Calculated properties

When an MFM capacitor at 0 V (ferroelectric: tetragonal P4mm BaTiO3 (001), both electrodes: Pt (001)) (17 cation planes thick, ending in BaO, fcc Pt strained to fit the film, abrupt single-domain model, with Sr in place of all the outermost cations at its top interface, polarized away from the top interface, at the interface that the polarization points toward) is calculated with r²SCAN+rVV10 (remark: not checked against measurements), the vertical distance between the outermost film cations and the electrode's surface plane is 3.15 Å, the electrode rumpling (first atomic layer) is 0.03 Å, the QTAIM charge per unit area on the closer half of the electrode is -1.71 e/nm², the average Bader charge per O atom in the film's outermost O layer is -1.23 e and the greatest out-of-plane protrusion of the film's O atoms past its interfacial cation layer is -0.17 Å.
When the band of the symmetric Ru-C stretch of CH bonded to two C and Ru (mixed with the skeletal bend at Ru bonded to seven C and O; one mode per cell) at the reacting site before the step O-Ru(C5H5)(CO)2* + H2O → O-Ru(OH)(CO)2* + CpH (earlier: RuCpEt(CO)2 binds at O-H and loses Et as C2H6) on OH-terminated α-cristobalite SiO2(101) with 4.9 single Si-OH groups per nm² (in-plane cell area of 1.6 nm²) is calculated with r²SCAN+rVV10 (remark: such values missed their lab check in r2SCAN+rVV10; less sure, as it couples to atoms that were held), the ω_harm is 310 cm-1 and the harmonic wavenumber with deuterium substituted for hydrogen is 295 cm-1.
When an O atom (bonded to Si and Ti of the surface) of reacted SO2 (split into 2 × O (on Si and Ti) and S (on Si and Ti)) on pristine (001) facet of C54-type TiSi2 (θ = 0.64 nm⁻²) is calculated with r²SCAN on r²SCAN+rVV10 geometries (remark: the thin slab distorts; the surface is metastable, as it has a lower form; other products may be lower), the O Bader charge (ground state) is -1.39 e, the QTAIM charge of O in the presence of the core hole, including the hole's charge is -0.89 e and the adsorbate Bader electron gain in the core-hole state (overstates charge transfer) is 0.54.
When the surface reaction MoCl4_ads → MoCl3_ads + Cl_ads on Mo(321) with 12.6 × 10¹⁴ cm⁻² of preadsorbed NH (in-plane cell area 1.11 nm²) is calculated with harmonic transition-state theory on optB88-vdW//rev-vdW-DF2 (remark: the same calculation in rev-vdW-DF2 missed its lab check on clean surfaces' barriers; any barrier to entering the layer is left out; may be too fast, as any rise to the separated fragments isn't counted), the log10 of the reactive sticking coefficient at 300 °C, neglecting site blocking by the layer is 0.0.
We ran hybrid DFT (HSE06) on As on Si's site next to interstitial N in 4H-SiC (space group P63mc) (in its lowest form at each charge) (remark: the pair may not be bound; not checked against measurements) and found that its ΔEf (q = +2, EF = E_VBM) at a hydrostatic volume change ΔV/V0 = -1.5% is 281 meV, its ΔEf (q = +2, EF = E_VBM) at a hydrostatic volume change ΔV/V0 = +1.5% is -270 meV, its E_form(ε_biax = -2%) − E_form(ε_biax = 0), (001) plane, q = +2, EF = EV is 822 meV, its E_form(ε_biax = +2%) − E_form(ε_biax = 0), (001) plane, q = +2, EF = EV is -540 meV, its E_form(ε = -1%) − E_form(ε = 0), uniaxial σ ∥ [100], q = +2, EF = EV, lowest-energy orientation is 178 meV and its E_form(ε = +1%) − E_form(ε = 0), uniaxial σ ∥ [100], q = +2, EF = EV, lowest-energy orientation is -140 meV.
When a La substitutional in hexagonal Ti (space group P63/mmc) is calculated with DFT (r2SCAN) (remark: not checked against measurements), the solution energy of La relative to bulk La is 1.76 eV.
We ran binary-encounter-Bethe (BEB) theory on Hartree-Fock orbitals with an ωB97M-V threshold on gaseous OBr2 (name: oxygen dibromide) (remark: this method missed its lab check) and found that its maximum total ionisation cross section by electron impact is 8.92 Å².
We ran rev-vdW-DF2 on O adatom on Rh(111) with 2.5 Me-amd per nm² preadsorbed (1.57 nm² cell, Me-amd: N,N'-dimethylacetamidinate) and found that its shortest O-Rh distance (adsorbate O, surface Rh) is 2.01 Å.
We ran r²SCAN molecular dynamics on the recoil ejection of HfF from the surface of rearranged form of amorphous HfO2 with F, then modified (added HF: 1.7 per nm²) (outward-normal kick to HfF (4× Hf-F, 1× Hf-O surface bonds, Hf at −1.84 Å relative to the highest atom), 1.19 nm² cell area, 0 K, one trajectory, 12.23 eV recoil, fragment comprising the kicked atoms and ligands that remained bound to them, less any that dissociated) (remark: may be off, as the trajectory didn't conserve energy well; a learned potential made the glass) and found that its surface-ward force on the departing fragment at 191.8 fs is 3.99 eV/Å, its surface-ward force on the departing fragment at 250.3 fs is 1.59 eV/Å, its surface-ward force on the departing fragment at 305.8 fs is 3.42 eV/Å and its surface-ward force on the departing fragment at 368.8 fs is 2.59 eV/Å.
We ran DFT (LDA) on a vertically stacked bilayer of SnSSe over ZrS2 (SnSSe ordered S-Sn-Se from below) at the midway point between AbC AcB and AbC BaC stacking (atomic planes listed from the bottom, A/B/C for anions, layers strained to share one in-plane unit cell) (remark: not checked against measurements) and found that its energy measured from that of the AbC AcB stacking sequence is 22.90 meV per unit cell, its interlayer spacing d (between the facing atomic planes) is 2.919 Å and its electrostatic potential difference (vacuum above minus vacuum below) is 320.3 mV.
When an O atom (bonded to 2 In and 1 Ga; 1.96 Å from the defect) at an O vacancy (charge +2; the missing O was bonded to 1 In and 2 Ga; nearest metals In at 2.3 Å, Ga at 2.3 Å, Ga at 2.4 Å, In at 2.9 Å and In at 3.4 Å) in amorphous In-Ga-Zn oxide (In:Ga:Zn = 3:2:1) is calculated with DFT (r2SCAN) (remark: such values missed their lab check; a learned potential made the glass; includes a lasting rearrangement of the glass; the sign means little, as η is near 1), the oxygen-17 quadrupolar coupling C_Q is 5.52 MHz and the electric field gradient asymmetry parameter is 0.90.
When InSb (F-43m) with Ge on 3.12% of the In sites (4.5×10²⁰ cm⁻³) (periodic array of neutral dopants, at the undoped r2SCAN+rVV10 lattice, no spin-orbit coupling) is calculated with LAK on r²SCAN geometries (remark: the same calculation in HSE06 missed its lab check), the Burstein–Moss shift ΔEBM (undoped host, rigid bands, same electron concentration) is 0.936 eV, the rigid-band electron optical effective mass of the undoped host at equal carrier density is 0.185 m0 and the bare plasma frequency ωp of the pristine host under rigid-band n-type doping to the same carrier density is 1.83 eV.
We ran BEEF-vdW on rescaled rev-vdW-DF2 geometries on a single W-for-Al substitution in the terminating Al plane of NiAl(100) (remark: the same calculation in rev-vdW-DF2 missed its lab check on pure metals; the clean slab may be magnetic) and found that its substitutional formation energy E_form (W supplied by solid tungsten, Al removed to solid aluminum) is 2.65 eV.
We ran HSE06//r²SCAN+rVV10 on a single Zr adatom on monolayer 1T-ZrS2 (remark: the same calculation in r2SCAN+rVV10 missed its lab check on barriers; the program warned about an electronic state; may depend on the cell and k-mesh; assumes that the spin changes freely along the path) and found that its adatom migration barrier for hopping in the most favourable direction is 1.118 eV.
When an O atom (neighbours Zn at 1.88 Å (which has 4 O), Zn at 1.90 Å (4 O), Zn at 1.90 Å (4 O)) in amorphous ternary oxide containing gallium and zinc in a mole ratio of 1 to 5 (defect-free, melt-quenched sample 5, broadened by 1 eV, energy scale aligned to the experimental peak of ZnO) is calculated with r²SCAN with half a core hole (remark: such values missed their lab check; a learned potential made the glass), the photon energy at which the O K-edge absorption cross section first reaches 0.25 Mb is 531.33 eV, the O K-edge XAS centroid (528–548 eV) is 538.99 eV, the O K-edge XANES peak energy (peak 1 of 3) is 536.1 eV, the energy of the 2nd of 3 maxima in the oxygen K-edge X-ray absorption spectrum is 538.4 eV and the O K-edge XANES peak position (peak 3 of 3) is 546.3 eV.
When GdScO3 crystallized in a perovskite lattice (epitaxial (110) film, in-plane biaxial strain of -2%, orthorhombic Pnma, pseudocubic a ≤ b, monodomain, 0 K, strain held fixed) is calculated with r²SCAN+rVV10 with PBEsol's Born charges and ε∞ (remark: not checked against measurements), the relative permittivity normal to the film between −1 and +1 MV/cm is 21.8, the out-of-plane induced polarization at 1 MV/cm is 1.84 μC cm⁻² and the stored energy density U (E = 1 MV/cm, out of plane) is 0.91 J/cm³.